DFT (PBEsol) gives MoWSiGe$_3$ [Amm2, No. 38] (superlattice period 1 + 1) a mean atomic volume of 14.5 Å^3/atom.

LDA (VWN) gives Ti2AgAu [Pmm2] (1 + 1 superlattice) (remark: doubtful: the result may owe much to the strain of another method's geometry) a net magnetization of 0.25 Bohr magnetons per atom.